DFT-PBEsol gives trigonal scandium aluminum nitride (Sc2AlN3) (space group P-3m1, no. 164) (+1.2% uniaxial strain along [0001]) a hole mass (harmonic mean over directions) of 0.426 m_e. DFT-PBE predicts that trigonal strontium magnesium niobate (space group P-3m1, no. 164) (-0.5% uniaxial strain along [11-20]) (remark: doubtful) has a hole mass (harmonic mean over directions) of 1.278 m_e. LAK gives trigonal GeTiO4 (space group P312, no. 149) (on the lattice of GeSiO4) a hole mass (harmonic mean over directions) of 2.514 m_e. DFT (LDA) predicts that monoclinic WMoS2Te2 (space group Cm, no. 8) (+0.75% biaxial strain in the (100) plane) has a hole mass (harmonic mean over directions) of 1.332 m_e, an energy relative to the unstrained cell of 1.331 meV/atom and a mean in-plane stress, positive in tension of 1.424 GPa. PBE+D3(BJ) predicts that CdZn3Se4 (space group Cm) (at 12 GPa) has a hole mass (harmonic mean over directions) of 0.292 m_e. DFT-PBEsol gives monoclinic scandium aluminum oxide (Sc3AlO6) (space group Cm, no. 8) a hole mass (harmonic mean over directions) of 2.740 m_e. GFN1-xTB (tight binding) predicts that trigonal Mo4SSe7 (space group P3m1, no. 156) (+1% biaxial strain in the (0001) plane, other dimensions held) (remark: doubtful: it relaxed to a cell whose proportions differ from the given one's by over 8%) has a hole mass (harmonic mean over directions) of 1.416 m_e, an energy relative to the unstrained cell of 1.987 meV/atom and a mean in-plane stress, positive in tension of 1.551 GPa. GFN1-xTB (tight binding) gives monoclinic SnSi7C8 (space group Cm, no. 8) (+3% shear strain between [001] and [010]) a hole mass (harmonic mean over directions) of 1.168 m_e, an energy relative to the unstrained cell of 4.055 meV/atom and a shear stress of 3.764 GPa.